First-principles data

gas-phase reaction Zn(C2H5)2 → ZnH(C2H5) + C2H4 | PBE0-D3(BJ) | TS imaginary mode frequency (absolute value) 772 cm⁻¹ | transition-state C–H bond length for the bond being broken 1.673 Å | transition-state Zn–C bond length for the bond being broken 2.099 Å | length of the forming Zn-H bond in the transition state 1.663 Å